Simulation summary

SrMnTeO6 (P312) by HSE06 → computed band gap 4.36 eV
Ca₅Si₃ (I4/mcm) by r2SCAN → net magnetic moment 0.00 μB/atom
KBa₄Bi₃O (I4/mcm) by r2SCANh → net magnetic moment 0.00 μB/atom
LaCuTeS (P2₁/c) by r2SCAN → shear modulus 34 GPa, Young's modulus 88 GPa